ωB97M-V//r²SCAN+rVV10 predicts that the reaction Si-H* + SiMe3(NMe2) → Si-NMe2* + SiHMe3 (SiMe3(NMe2) = (dimethylamino)trimethylsilane) on Si(100)-(2×1), with one NH2 and one H on each dimer, and every NH2 on the same side of the row (1.18 nm² cell) (remark: r2SCAN+rVV10 missed its lab check on barriers; a higher saddle may lie on the way; an unconfirmed saddle) has an activation barrier (from the adsorbed state) of 1.50 eV and a transition-state energy (relative to the separated reactants) of 0.88 eV.
r2SCAN gives the N_O defect in amorphous Ga$_2$O$_3$ (site: O, original bonds: O–Ga 1.86 Å, O–Ga 1.86 Å, O–Ga 1.91 Å) (remark: a learned potential made the glass; not checked against measurements, and a related check on crystals missed; the RPA puts such levels lower in energy; one site in one model; includes a lasting rearrangement of the glass) a transition level below conduction band (+1/-1) of 0.95 eV.
ωB97M-V//ωB97X-D3(BJ) gives an intermediate of the gas-phase ligand exchange BBr3 + AlCl3 → BBr2Cl + AlBrCl2 (singlet, with both the old and the new bonds) (remark: not checked against measurements) an enthalpy at 298 K relative to the separated reactants of -33.6 kJ/mol.
B2GP-PLYP-D3(BJ)//ωB97X-D3(BJ) gives the gas-phase dissociative electron attachment e⁻ + IrCp(C2H4) → Ir(C2H4)⁻ + Cp (remark: not checked against measurements; a ground state's spin is unsure) a thermochemical threshold energy at 0 K of 3.60 eV.
r²SCAN-D4//ωB97X-D3(BJ) gives neutral loss of OH on electron ionization of gaseous GaF$_2$(OH) (products: GaF$_2$⁺ + OH + 2 e⁻) (remark: not checked against measurements) a thermochemical threshold energy at 0 K of 13.45 eV.
LDA predicts that brookite TiO2 (stress σ = 0) (remark: the same calculation in r2SCAN+rVV10 missed its lab check; these methods wrongly put other TiO2 phases below rutile; the brookite cell's phonons weren't tested) has an energy relative to the rutile phase of -31.4 meV per formula unit.
r²SCAN+rVV10 predicts that SiH3(NSi2H6) adsorbed on bare Cu(111) (0.88 nm² cell) has a change in the cell's dipole moment on adsorption (positive if its positive end points outward) of 0.36 e Å, a change in work function on adsorption of -0.73 eV, a zero-point correction to the adsorption energy of -0.10 eV and a harmonic entropy of adsorption (250 °C, 1 bar) of -210 J/(mol K).
HSE06+rVV10 on r²SCAN+rVV10 geometries gives individual Ir atom on a free-standing 1H-MoS$_2$ monolayer in which O occupies one S site of the upper S plane (remark: not checked against measurements) a barrier to pass through the sheet from where it lands (from above) of 2.04 eV and a barrier to pass through the sheet from where it lands (from below) of 2.61 eV.
r2SCAN gives Si substituting for Mo at the coincidence interface of tetragonal MoSi2(110) with Ti(0001) (one antisite atom per 0.71 nm², matched at 4:9 surface cells, rotated by 0.1°, Ti strained by 2.8% and 2.5%) (remark: not checked against measurements; an idealized interface, with no sites tried inside the Ti) a segregation energy from a substitutional site in bulk MoSi2 (negative if bound) (most stable site) of -4.97 eV.
RPBE predicts that Σ3 (111)[1$\bar{1}$0] symmetric tilt grain boundary of CsCl-structured RuAl with substitutional Cu on Ru sites (GB solute coverage = 1.62 atoms nm⁻²) (remark: not checked against measurements; the solute's site lies off the boundary plane) has a segregation energy from the same sort of site in bulk RuAl (negative if bound) (most stable site) of 0.11 eV.
r2SCAN gives the R3m phase of InGaZnO$_4$ with silicon impurities occupying 6.25% of the zinc lattice sites (7.7×10²⁰ per cm³) (Ga/Zn layer-ordered crystal, periodic neutral dopants on C$_s$ sites, pristine r2SCAN cell, no SOC) (remark: the same calculation in HSE06 missed its lab check) a calculated change in the band gap on doping (between the host-like band edges) of -0.012 eV.
ωB97M-V/C-PCM//B3LYP-D4 with no outer waters and a literature proton hydration energy gives the aqueous-phase deprotonation step [TiF$_3$(OH)(H$_2$O)$_2$] → [TiF$_3$(OH)$_2$]⁻ + H$_2$O + H⁺ (remark: the same calculation in ωB97M-V/SMD missed its lab check) a pKa at 25 °C of 2.9.
r²SCAN+rVV10//rev-vdW-DF2 gives HN(CH$_3$)$_2$ on the mixed cobalt/silicon-terminated CoSi (100) surface (remark: the same calculation in rev-vdW-DF2 missed its lab check; the slab's lower magnetic state isn't used) an adsorption energy (negative if bound) of -1.64 eV and a formation energy (against CH4(g), NH3(g) and H2(g)) of 0.47 eV.
scalar-relativistic r²SCAN gives an isolated pair of neutral Ne and Nb atoms (lowest electronic state found, spin-unrestricted) a net number of unpaired spins (0.5 Å apart) of 1, a net number of unpaired spins (0.6 Å apart) of 1, a net number of unpaired spins (0.7 Å apart) of 1, a net number of unpaired spins (0.8 Å apart) of 1, a net number of unpaired spins (0.9 Å apart) of 1 and a net number of unpaired spins (1 Å apart) of 1.
PBEsol ΔSCF on r²SCAN+rVV10 geometries predicts that a Zn atom (in Cl3HfOZn; bonded to O, and to O of the surface) of the adsorbed product of the step Zn-O-H* + HfCl4 → Zn-O-HfCl3* + HCl (earlier: ZnMe2 binds at O-H and loses Me as CH4, then H2O replaces the grafted group's Me with OH, releasing CH4) on OH-terminated α-cristobalite SiO$_2$(101) bearing 4.9 single Si–OH groups per square nanometer (adsorbed at a surface density of 0.61 × 10¹⁴ per cm²) (remark: not checked against measurements; the product may have lower forms) has a core-level Zn 2p3/2 binding-energy shift (relative to Zn bonded to 2 C in gaseous ZnMe2) of -0.54 eV.
r²SCAN on HSE06 geometries gives Al on Sn's site in rutile SnO2 (P42/mnm) (charge 0, spin 1/2, about C2v symmetry, nucleus: Sn with 6 O at 2.06 to 2.09 Å, 4.86 Å from the atom with the most spin, mean of 4 alike) (remark: the isotropic part lacks core polarization) an isotropic ¹¹⁹Sn hyperfine coupling a of 17.3 MHz and an axial ¹¹⁹Sn hyperfine coupling b (A∥ = a + 2b) of -0.43 MHz.